Calculated properties

- Pt3Ge [C2/m]: r2SCAN nearest neighbours (Pt–Ge) 2.43 Å